First-principles data

- Na3Li3MnI8 (space group R-3m): r2SCAN+U+rVV10 mean atomic volume 30.9 A^3/atom